Calculated properties

LAK on r²SCAN geometries gives an O atom (bonded to 1 In, 1 Ga and 2 Zn; 3.51 Å from the defect) at interstitial H (charge +1; as a hydroxyl; nearest metals Zn at 2.3 Å, Zn at 2.4 Å, In at 2.6 Å, In at 2.6 Å and In at 2.8 Å) in amorphous In-Ga-Zn-O (In:Ga:Zn = 3:1:2) (remark: such values missed their lab check; a learned potential made the glass) a NQCC C_Q for ¹⁷O of -2.36 MHz.